Calculated properties

With LAK, we obtain for AlBe in P-6m2, no. 187 (at 4 GPa) a theoretical band gap of 0.00 eV.